First-principles data

compound & space group & system & functional & remark & result \\
\hline
gaseous Sn(CH2tBu)Cl3⁻ & - & doublet, anion of: trichloro(neopentyl)tin & ωB97X-D3(BJ) & - & lowest Hirshfeld spin population on one Cl atom 0.05; highest Hirshfeld spin population on one Cl atom 0.17 \\
Mo & Im-3m & Ru on Mo's site at the top of the slip by 1/2[11-1] on (112) & PBEsol on r2SCAN geometries & not checked against measurements & segregation energy (on the site nearest the fault plane, negative if bound) -0.673 eV \\
pristine iridium (111) substrate & - & N atom (bonded to 2 H, and to 2 Ir of the surface) of intact adsorbed NH2, coverage 0.98 per nm² & RPBE ΔSCF on r2SCAN+rVV10 geometries & not checked against measurements & core-level N 1s binding-energy shift (relative to N bonded to 3 H in gaseous NH3, after adding the adsorbate-free surface's work function) -1.67 eV \\
the aqueous cleavage of the Si-O bond of Si(OH)-O at a corner of the prism Si6O9, on the edge between its two triangles, whose other corners bear H (a cluster model of SiO2) by HF2⁻ & - & 3 further explicit waters, etchant at 1 mol/L, associative path & LC-ωPBE-D3(BJ)/SMD//B3LYP-D4 & this method missed its lab check; in ωB97M-V/SMD it lies below a neighboring minimum, so is no barrier from that side & Gibbs energy of the third transition state relative to the separated reactants (Si-O breaks and H transfer, 25 °C) 49.8 kJ/mol \\